formula; case; method; remark; result
an α-In2Se3-type monolayer of Al2Se3; in a form with sixfold metals and the middle anion off-centre, on the polar form's lattice; r2SCAN+rVV10; not checked against measurements; relative energy with respect to the polar structure 144.93 meV per 5-atom cell
an α-In2Se3-type monolayer of AlInTe3 (Te-Al-Te-In-Te from the bottom); the polar form is the one with its fourfold metal below, lowest form kept from a search in a 1×2 cell, on the polar form's lattice, space group P3m1; r2SCAN+rVV10; "not checked against measurements; only roughly relaxed, and may have returned to the polar or another known form"; "relative energy with respect to the polar structure 0.00 meV per 5-atom cell; magnitude of the electrostatic potential step across it 1.12 V; thickness t between the top and bottom planes of atoms 7.06 angstrom"